Simulation summary

According to DFT (r2SCAN), SeO2 (space group I4/m, no. 87) has an optical dielectric constant calculated with r2SCAN of 2.04. At the DFT (r2SCAN) level, TiAs2O7 (space group C2/c) shows an optical dielectric constant calculated with r2SCAN of 4.00. At the DFT (r2SCAN) level, OsIrSiP7 (space group P1) shows an optical dielectric constant calculated with r2SCAN of 14.70. According to DFT (r2SCAN), scheelite-type ZrGeO4 has an optical dielectric constant calculated with r2SCAN of 4.54.